N on Si's site near the interface of pseudomorphic Si0.75Ge0.25 on Si(001), 0.3 Å deep in Si0.75Ge0.25 from interface 1, site coordinated by 1 Ge and 3 Si / HSE (remark: one site in one model; this method missed its lab check) / E(+1/0) − E_V, with E_V of Si0.75Ge0.25 0.04 eV / E_C − E_t (+1/0, Si0.75Ge0.25) 0.87 eV / ε(+1/0) − E_VBM, Si 0.30 eV / CTL (+1/0) depth below the Si CBM 0.83 eV / E(0/-1) − E_V, with E_V of Si0.75Ge0.25 0.58 eV / E_C − E_t (0/-1, Si0.75Ge0.25) 0.34 eV
gaseous BiH3, name: bismuth trihydride / binary-encounter-Bethe (BEB) theory on G0W0 levels//ωB97X-D3(BJ) (remark: not checked against measurements) / Maxwellian EII rate coefficient at kT_e = 2 eV 2.9e-16 m³/s / Maxwellian EII rate coefficient at kT_e = 3 eV 2.3e-15 m³/s / Maxwellian EII rate coefficient at kT_e = 5 eV 1.3e-14 m³/s / Maxwellian EII rate coefficient at kT_e = 10 eV 5.9e-14 m³/s
free-standing (011) slab of polar orthorhombic (Pca21) HfO2 with 5 cation layers, uncapped clean surfaces, c-axis polar / LDA on r²SCAN+rVV10 geometries (remark: not checked against measurements; it may have no barrier to the lower form; only metastable) / vacuum level difference between the polar faces (positive minus negative) -1.40 eV
4H-carborundum, Ta_Si, 4H polytype, charge 0, spin 1/2, on the quasi-cubic site of Si, about C1 symmetry, nucleus: Ta with 5 C at 2.02 to 2.92 Å, part of the defect and with the most spin / r²SCAN on HSE06 geometries (remark: transition-metal guests' couplings missed their lab check; not fully relaxed; the orbital term is left out, and may be large; the isotropic part lacks core polarization; in a test radical the isotropic part was over 25% off the all-electron value) / ¹⁸¹Ta anisotropic hyperfine parameter b (A∥ = a + 2b) -36.2 MHz